Computed values

NaTaN2 (space group R-3m) / DFT (r2SCAN) / net magnetic moment μ 0.00 Bohr magnetons per atom